First-principles data

Crystal  Symmetry  Case  Theory  Remark  Result
protactinium dioxide (110) surface  Fm-3m  5.7 Å thick film  r²SCAN  -  ⟨dNN⟩ 2.289 Å; film thickness (nucleus to nucleus) 3.726 Å; minimum interatomic distance 2.252 Å
Ti2N2O  Cmc2_1  -  HSE  -  calculated band-gap energy 3.27 eV
Mn8Co10NiPd  I4/mmm  -  PET-OMat-S (machine-learned potential)  -  E_f 0.00 eV per atom
Nb2CuSi2 (100) surface  Immm  3.7 Å thick film  WC  doubtful: it includes the strain energy of another functional's geometry  surface formation energy 2.60 J/m2
SrCuGa2Al (100) surface  I-4m2  8.4 Å thick film  r²SCAN  -  surface formation energy 1.07 J/m2
ZrNi3Zn2 (10-10) surface  P-3m1  10.8 Å thick film  GGA-PBEsol  -  surface formation energy 1.97 J/m2
D024 TiPt3  P6_3/mmc  Ag-for-Pt substitution (site 2 of 2), sublattice concentration 1/24  GGA-PBEsol  -  D(E) averaged from about 0.4 eV below to about 0.4 eV above EF 0.589 states/eV per atom
Cs3Rb2AuBi2  R-3m  -  GGA-PBEsol  -  V/N 43.6 Å3/atom
Hf12Ga3SiC8  C2/m  middle dopant–dopant configuration  r²SCAN  -  D(E) averaged from about 0.4 eV below to about 0.4 eV above EF 0.207 states/eV per atom; pair interaction energy E_int (negative values indicate attraction) -0.220 eV
Ge2STe  R3m  -  GGA-PBEsol  -  lattice parameter a 3.970 Å; length of lattice vector c 19.70 Å
FeSi-type PtAl  -  Cu-for-Al substitution, sublattice concentration 1/16  MACE-MPA-0 (machine-learned potential)  -  substitution energy E_sub 1.39 eV
Ga2PAs  R-3m  (11-20) surface, 9.8 Å film  PET-OMAD-S (machine-learned potential)  -  surface formation energy 0.73 J/m2